Calculated properties

At the optB88-vdW//rev-vdW-DF2 level, splitting of Al(CH3)F2* into co-products AlF2* and CH3* on the (111) face of platinum (remark: the same calculation in rev-vdW-DF2 missed its lab check) shows a transition-state energy relative to the gas-phase reactant of -1.72 eV.

At the rev-vdW-DF2 level, the reaction Mo(CH2CHCHCH2)3* → Mo(CH2CHCHCH2)2(CH2CHCCH2)* + H* on Mo(110) precovered with 1.7 CH2CHCHCH2 per nm² (1.75 nm² cell) (remark: this method missed its lab check on clean surfaces' barriers; any barrier to entering the layer is left out) shows a transition-state energy relative to the gas-phase reactant of -3.15 eV.